Simulation summary

compound & theory & remark & result \\
\hline
one Zr atom on free-standing monolayer 1T-HfS2 with one S vacancy in the upper face & HSE06+rVV10 on r2SCAN+rVV10 geometries & the same calculation in r2SCAN+rVV10 missed its lab check; may not be converged & energy of the transition state for crossing the sheet, with the free atom as zero -2.68 eV; energy relative to an adatom on the pristine sheet at the transition state for passing through 2.32 eV \\
one Ti atom on free-standing pristine monolayer WSe₂ in the 1H phase, under 4% biaxial tension & r2SCAN+rVV10 & this method missed its lab check; may not be converged & energy of the transition state for crossing the sheet, with the free atom as zero -1.60 eV; formation energy of the pass-through transition state, referenced to bulk Ti 3.28 eV \\